First-principles data

formula  symmetry  case  functional  remark  result
K₂NaSb  F-43m, no. 216  -  PBEsol  -  direction-averaged hole mass mh (harmonic mean) 0.301 m₀; G_Hill 8.37 GPa; polycrystalline Young's modulus (Hill) 21.45 GPa; C11 23.37 GPa; C12 12.82 GPa
Be₂Zn₂Te₃S  Pm, no. 6  -  PBEsol  -  volume per atom 22.5 Å³ per atom
InVO₄  I4₁/a, no. 88  -  HSE06  -  calculated E_gap 3.22 eV
In5GaP4Sb2  C222  +1% uniaxial strain along [010]  HSE06  -  calculated lowest direct bandgap 0.625 eV; strain energy 0.506 meV atom⁻¹; longitudinal stress in uniaxial tension (+) or compression (−) 0.594 GPa
TaIrPtNi  Pmmm  -  PBEsol  without LO-TO splitting  ω_max(Γ) 206 cm⁻¹
Nb₄CuGaC₂  P-6m2, no. 187  -  r²SCAN  -  N(E) within ~0.2 eV of EF 0.396 states/eV per atom
MgCd₂ZnS₄  Pmm2, no. 25  -  PET-MAD-S 1.6+D3(BJ) (machine-learned potential)  -  G_Hill 20.27 GPa; polycrystalline Young's modulus (Hill) 55.11 GPa; Voigt-Reuss-Hill Poisson ratio ν_VRH 0.359; longitudinal wave velocity of the polycrystalline aggregate 4.783 km s⁻¹; polycrystalline shear wave velocity 2.240 km s⁻¹; Debye temperature from elastic constants 265.0 K
MoS3  Imma  -1% biaxial strain in the (001) plane  PBEsol  -  volume per atom 18.5 Å³ per atom
KZnSb  P6₃/mmc, no. 194  -  PBEsol  -  heat of formation -0.37 eV atom⁻¹
Ni₂CuSn  I-4m2, no. 119  -  PBEsol  without LO-TO splitting  ω_max(Γ) 242 cm⁻¹
In₈P₄As₃Sb  P3m1, no. 156  -  PET-MAD-S 1.6+D3(BJ) (machine-learned potential)  -  lowest optical phonon frequency at Γ (imaginary shown as negative) 22.09 cm⁻¹
WTiZrSnS₈  P-1, no. 2  -  SG4  -  volume per atom 21.0 Å³ per atom
Sc₂InGaN₄  Pm, no. 6  on the lattice of Sc2InAlN4  PBE0  -  lowest optical phonon frequency at Γ (imaginary shown as negative) 108.2 cm⁻¹
Rb₂CsKAg₄Te₄  C2/m, no. 12  -  PBEsol  -  longitudinal wave velocity of the polycrystalline aggregate 2.978 km s⁻¹; polycrystalline shear wave velocity 1.685 km s⁻¹; Debye temperature from elastic constants 173.0 K
Al₄N₃P  Cm, no. 8  -  r²SCAN  -  electron effective mass m* 0.29 m₀
K₂Li₂SnTe₄  Fmm2, no. 42  +3.6% biaxial strain in the (001) plane  LDA  -  calculated E_gap 1.08 eV
PtTiCuAl  P4₂/mmc, no. 131  -  PBEsol  -  polycrystalline shear wave velocity 2.297 km s⁻¹; Debye temperature from elastic constants 320.0 K
SrPbC₄N₄S₄  C2, no. 5  -  r2SCAN+SOC  -  volume per atom 19.1 Å³ per atom
Sc₂ZrGaC  P4/mmm, no. 123  -  r²SCAN  -  out-of-plane (c-axis) ρλ product 16.32 10⁻¹⁶ Ω m²
In4AsPSb2  I-4  -1% uniaxial strain along [001]  HSE06  -  volume per atom 30.7 Å³ per atom
NbCuNi6  Cmmm  at 2 GPa  r²SCAN  -  longest Cu bond length in the first coordination shell 2.544 Å; volume change -0.903 %
CuZnHgBSe₄  I-4, no. 82  -  HSE06  -  calculated lowest direct bandgap 1.294 eV; direction-averaged hole mass mh (harmonic mean) 0.278 m₀
In4AlP4As  Imm2  -  r²SCAN  -  volume per atom 25.1 Å³ per atom
Mg₂Rh  P-3m1, no. 164  -  PBEsol  -  volume per atom 16.2 Å³ per atom